PtPd4Cu3 [Pmma], neutral Pt monovacancy, 32-atom supercell, referenced to the pure elements; r2SCAN+SOC (remark: doubtful: it includes the strain energy of another functional's geometry); E_f 1.45 eV
MgIr4 [I4/m], (110) surface plane, t_film = 12.9 Å; HSEsol; computed bandgap 0.00 eV
In2Sb4Se4Te5 [Cm]; HSEsol; computed min. direct gap 0.600 eV
Co2GaAl, slab cut parallel to the (110) plane, ≈8 Å thick, Al → In substitution at the outermost Al sites; r2SCAN (remark: doubtful); near-Fermi-level density of states (DOS, window half-width ≈ 0.2 eV) 0.611 states/eV per atom
WMo2Se4Te2, Bi incorporated on the Se sublattice (site 2 of 4) in a sheet, 1 out of 12; MS0; net spin magnetic moment per cell 1 μ_B; maximum local spin moment 0.246 μ_B
L10 PtHg, (110) surface plane, t_film = 12.6 Å; SG4; work function Φ 4.63 eV
CaLa2CoO6 [R-3], neutral Ca-on-La antisite, supercell of 30 atoms; HISS; net spin magnetic moment per cell 4 μ_B; maximum local spin moment 2.112 μ_B
Hf3TaNb2C6 [C2/m], (010) surface plane, t_film = 4.8 Å; r2SCAN; computed bandgap 0.00 eV
Ti6N2O [P-31m], neutral Ti monovacancy, 27-atom supercell, referenced to the pure elements; r2SCAN; E_f 3.71 eV
La2YSn [P4/mmm], Pb incorporated on the Sn sublattice, 25% Pb doping; r2SCAN; near-Fermi-level density of states (DOS, window half-width ≈ 0.4 eV) 1.165 states/eV per atom
HfZrAl4 [F-43m], Nb substituting for Zr, 1 in 4; r2SCAN; near-Fermi-level density of states (DOS, window half-width ≈ 0.4 eV) 0.372 states/eV per atom
K2PuCl6 [C2/m], (001) surface plane, t_film = 12.0 Å; r2SCAN (remark: doubtful: it includes the strain energy of another functional's geometry); surface formation energy 0.02 J/m2